Calculated properties

With r2SCAN+rVV10, we obtain for thiophene adsorbed on Ru(0001), with a full layer of H in fcc hollows (non-dissociative adsorption, θ = 0.99 nm⁻²) a distortion energy of the surface on adsorption of 0.00 eV, an adsorbate contribution to the deformation energy of 0.00 eV, an adsorbate-surface interaction energy relative to the deformed fragments of -0.54 eV and a nonlocal dispersion contribution to the adsorption energy of -0.38 eV.